Simulation summary

* rhombohedral ScInMn₂O₆ (space group R3), Ga dopant on an In site (Ga_In), sublattice concentration 1/4: r2SCAN meta-GGA net μ_spin per cell 32 μB, maximum site-projected spin moment 4.020 μB
* orthorhombic trichromium dicarbide (space group Cmcm), Fe dopant on a Cr site (Fe_Cr) (site 2 of 2), sublattice concentration 1/18: r2SCAN meta-GGA lattice constant a 2.802 angstrom, unit-cell edge length b 9.142 angstrom, cell parameter along the c axis 6.860 angstrom, average bond length at the dopant site (4 nearest neighbors) 2.034 angstrom, volume change per atom -0.336 %
* HgSb2 (space group P-3m1), neutral N interstitial, 27-atom cell, Sb-rich: r2SCAN+rVV10 (remark: doubtful: it includes the strain energy of another functional's geometry) formation energy E_f 1.7 eV
* β-bismuth orthotantalate, Zn dopant on a Ta site (Zn_Ta) (site 1 of 2), sublattice concentration 1/4: r2SCAN+D3(BJ) net μ_spin per cell 1 μB, maximum site-projected spin moment 0.169 μB
* monoclinic Ba₃YSb₃ (space group C2/c), Ti dopant on an Y site (Ti_Y), sublattice concentration 1/4: DFT (PBEsol) (remark: doubtful: the moment doesn't fit the electron count, so bands are partly filled on this k-mesh) net μ_spin per cell 0.505 μB, maximum site-projected spin moment 0.313 μB
* monoclinic CaPd₂P₂ (space group P2/m), neutral Ca vacancy defect (v_Ca), pure-element reservoirs, 30-atom supercell: optB88-vdW (remark: doubtful: it includes the strain energy of another functional's geometry) formation energy E_f 3.5 eV
* tetragonal Sc₄RuAg₃ (space group P4/mmm): r2SCAN meta-GGA mean density of states in a window of roughly ±0.2 eV centred on EF 0.680 states/eV per atom
* trigonal Nb₄Al₂CN (space group P-3m1), Bi dopant on a Nb site (Bi_Nb) (next to 3 C), sublattice concentration 1/16: r2SCAN meta-GGA energy of substitution 5.7 eV
* monoclinic Ca₃Mg₄Ge₄ (space group C2/m), Zn dopant on a Ge site (Zn_Ge) (6-fold site), sublattice concentration 1/12: DFT (PBEsol) mean density of states in a window of roughly ±0.4 eV centred on EF 0.257 states/eV per atom
* tetragonal ordered Y₂NiAl₀.₇₅Ga₀.₂₅ (space group I4/mmm): BEEF-vdW mean density of states in a window of roughly ±0.4 eV centred on EF 0.656 states/eV per atom
* GeSi8C (space group R3m): DFT (PBEsol) calculated band-gap energy 0.0 eV
* monoclinic Pt₄Zn₃Al (space group C2/m): SOGGA (remark: doubtful) mean density of states in a window of roughly ±0.4 eV centred on EF 0.191 states/eV per atom